Computed values

We ran harmonic transition-state theory on optB88-vdW//rev-vdW-DF2 on H transfer from CH3CH2OH* to Me-amd* to form HMe-amd* and CH3CH2O* on Cu(111) (HMe-amd: N,N'-dimethylacetamidine, Me-amd: N,N'-dimethylacetamidinate) (remark: the same calculation in rev-vdW-DF2 missed its lab check on barriers) and found that its log10 of the forward reaction rate per site in s⁻¹ at unit coverages and 200 °C is 12.3, its log10 of the forward reaction rate per site in s⁻¹ at unit coverages and 300 °C is 12.1, its log10 of the forward reaction rate per site in s⁻¹ at unit coverages and 400 °C is 11.9 and its log10 of the reverse reaction rate per site in s⁻¹ at unit coverages and 300 °C is 11.8.
When the reaction Ta(NH)* → Ta* + NH* on N-terminated ε-TaN(10-11) is calculated with rev-vdW-DF2 (remark: this method puts whole depositions too far uphill), the reaction energy for separately adsorbed reactants and products is 0.52 eV.
When single Zn adatom on freestanding single-layer h-BN with an B-centred tetravacancy (central B and its three neighbours removed) is calculated with r2SCAN+rVV10 (remark: not checked against measurements), the energy barrier for passing through the monolayer from the landing site is 1.85 eV.
When wurtzite-type GaN with gadolinium substituted on 16.7% of the cation sites ((0001) thin film under +1% biaxial strain, one quasirandom Ga40Gd8N48 supercell) is calculated with r2SCAN (remark: not checked against measurements), the longitudinal bulk acoustic wave velocity along the c axis, open circuit is 6.67 km/s.
We ran HSE06 on the Al-vacancy pair (Al_Zn–V_O) in monoclinic InGaZnO4 (space group No. 10) (ordered cations, at the O site with nearest neighbours 3 In + 1 Zn (d_avg = 2.12 Å), spin moment 0 μB in the +3 charge state and 1 μB in the +2 charge state) (remark: one charge is never the lowest (negative U); the pair isn't bound at some charges; such energies were too low in their lab check) and found that its vertical optical transition energy for electron ionization at q = +2 is 1.48 eV and its vertical emission energy for radiative hole capture at charge state +2 is 1.54 eV.
When the etch step (*O)2SiF2 + HF(g) + HF(g) → (*O)SiF3 + *OH + HF(g) (HF breaking the Si-O back bond, with a second HF as the proton's relay; once the site has reacted with 1 HF) on non-crystalline SiO2 with free OH at an areal density of 1.4 nm⁻² (fourfold-coordinated Si, initially 1.58/1.58 Å from its F neighbors and 1.59/1.60 Å from its O neighbors, 1.60 Å bond dissociates, 1.45 nm² simulation cell) is calculated with transition-state theory on RPBE//r2SCAN+rVV10 (remark: r2SCAN+rVV10 missed its lab check on barriers; a lower adsorbed state, with the proton already passed, may exist; one patch of a glass that a learned potential made; one site of one small amorphous model; the surface is metastable, as it has a lower form), the log₁₀[k(25 °C)/s⁻¹] for reaction from the adsorbed complex is -0.8 and the log₁₀[k(250 °C)/s⁻¹] for reaction from the adsorbed complex is 4.5.
When Pt on Al's site in α-Al2O3 (space group R-3c) is calculated with DD-RSH-CAM, the shortest Pt–O bond length, q = 0 is 1.99 Å, the Pt displacement from the ideal lattice site, charge state 0 is 0.03 Å, the shortest Pt–O bond length, q = -1 is 2.09 Å, the Pt displacement from the ideal lattice site, charge state -1 is 0.08 Å, the shortest Pt–O bond length, q = -2 is 2.00 Å and the Pt displacement from the ideal lattice site, charge state -2 is 0.69 Å.
When the In-vacancy pair (In_Ga–V_N) in wurtzite GaN (net magnetization 0 μB (q = +1), 1 μB (q = 0)) is calculated with DD-r2SCAN (remark: the carrier changes its orbital on the way; such barriers missed their lab check, and real ones can be far lower), the Marcus barrier for electron capture in charge state +1 is 0.02 eV and the Marcus barrier for hole capture in charge state 0 is 2.35 eV.